DFT results

In2GeSe4 in C2/m was studied in HSE06+D3, where its formation energy equals -0.49 eV per atom.

La2InSb in Cmcm was studied in r²SCAN, where its formation energy equals -1.07 eV per atom.

Within r²SCAN, ZrPt8 in I4/mmm is found to have an incompressibility of 255 GPa.

the Ni2BiS (001) surface in Pmma (NM calculation) was studied in r²SCAN, where its surface energy σ equals 0.09 J/m².